DFT results

bare Cu(111) slab, bis(ethylcyclopentadienyl)ruthenium adsorbed on a full inhibitor layer of 1-hexene (bound by BuCHCH2 → C6H11* + ½ H2; 2.7 per nm²), less one molecule per cell,, 1.48 nm² cell / rev-vdW-DF2//r2SCAN+rVV10 (remark: not checked against measurements; the inhibitors move aside, over an unknown barrier) / non-dissociative adsorption energy (negative if bound) -1.04 eV